Calculated properties

r2SCAN predicts that AsBi2In4P (I-4) ((001) in-plane biaxial strain of +1.5%) has a lowest zone-center optical phonon frequency (negative if imaginary) of 36.12 1/cm. r2SCAN predicts that Mn2As (P4/nmm) (+2% uniaxial strain along [100]) has a D(E) averaged from about 0.2 eV below to about 0.2 eV above EF of 0.522 states/eV per atom, a spin polarization P close to the Fermi level of -11.39 % and a largest local spin magnetic moment μ_spin of 4.027 Bohr magnetons. As measured, unstrained Mn2As (tetragonal, P4/nmm) has an ordered moment of 3.5 μB (for Mn, 290 K, Mn II site).